r2SCAN+SOC gives V<sub>11</sub>Mo (Immm) (uniaxial strain ε = -0.75% along [010]) a calculated band gap of 0.0 eV.
DFT-HSE06 gives Sc<sub>8</sub>AsP<sub>3</sub>Se<sub>4</sub> (R-3m) a calculated band gap of 0.0 eV.